Simulation summary

crystal & space group & system & functional & remark & result \\
\hline
Zr$_{7}$TaAu$_{2}$C$_{4}$As$_{2}$ & P3m1 & middle dopant–dopant configuration & OFR2 & - & D(E) averaged from about 0.4 eV below to about 0.4 eV above E$_{F}$ 0.503 states/eV per atom \\
ordered W$_{0.5}$Mo$_{0.5}$ & R3 & $\mathrm{V_{Mo}}^{×}$ (12-fold site), 32-atom host supercell, Mo-rich regime & DFT (LDA) & doubtful: it includes the strain energy of another functional's geometry & energy of formation 4.16 eV \\
BaGaSbF & P4/nmm & - & DFT (r2SCAN) & - & mean atomic volume 24.9 Å³/atom \\
Nb-Rh compound NbRh & Pmma & $\mathrm{Cr_{Nb}}$ (site 1 of 2), 1 out of 12 & r2SCAN+rVV10 & doubtful: it includes the strain energy of another functional's geometry & substitutional energy 0.66 eV \\
FeSi-type TcSi & - & $\mathrm{Pb_{Si}}$, 1 out of 16 & r2SCAN-L & - & D(E) averaged from about 0.4 eV below to about 0.4 eV above E$_{F}$ 0.715 states/eV per atom \\
indium gallium phosphide (InGa$_{6}$P$_{7}$) & R3m & $\mathrm{Zn_{Ga}}$ (site 1 of 6), 1 out of 18 & hybrid DFT (HSE06) & doubtful & calculated maximum gap around the Fermi energy 1.876 eV \\
ordered Sr$_{0.5}$Ca$_{1.5}$GeS$_{4}$ & C2 & - & DFT-PBEsol & - & hole effective mass (harmonic mean over directions) 0.844 mₑ; formation energy referenced to the Fddd phases of Ca$_{2}$GeS$_{4}$ and Sr$_{2}$GeS$_{4}$ 2.117 meV per atom \\
lead titanium oxide (Pb$_{2}$Ti$_{3}$O$_{8}$) & C2/m & (110) surface, 10.6 Å thick layer & DFT (r2SCAN) & - & specific surface energy 0.60 J m-2 \\
Co-Ga compound Co$_{5}$Ga & C2/m & - & AM05 & - & net spin moment 1.19 μ_B/atom \\
Y-Ga-Bi compound Y$_{6}$GaBi$_{2}$ & P$\bar{6}$2m & - & DFT (r2SCAN) & - & lattice parameter a 8.348 Å; cell parameter along the c axis 4.312 Å \\
ytterbium osmium germanide (Yb$_{4}$Os$_{7}$Ge$_{6}$) & Im$\bar{3}$m & $\mathrm{B_{i}}^{×}$, 34 atoms per supercell & HISS & - & D(E) averaged from about 0.4 eV below to about 0.4 eV above E$_{F}$ 0.511 states/eV per atom \\
TaIr & Pmma & (100) surface, 20.6 Å film & DFT-PBEsol & - & specific surface energy 2.61 J m-2 \\
titanium aluminum oxide (Ti$_{2}$AlO$_{5}$) & Cmcm & - & DFT (r2SCAN) & - & mean atomic volume 10.8 Å³/atom \\
zirconium tantalum silicide (Zr$_{2}$TaSi$_{2}$) & P4/mbm & - & MS-B86bl & - & mean atomic volume 17.6 Å³/atom \\
mitrofanovite Pt$_{3}$Te$_{4}$ & R$\bar{3}$m & $\mathrm{Zr_{Pt}}$ (next to 3 Pt and 3 Te), 1 out of 12 & hybrid DFT (HSE06) & - & substitutional energy -0.78 eV \\
ordered Sn$_{0.5}$Si$_{1.5}$GeC & Fmm2 & - & DFT (r2SCAN) & doubtful & D(E) averaged from about 0.4 eV below to about 0.4 eV above E$_{F}$ 0.216 states/eV per atom \\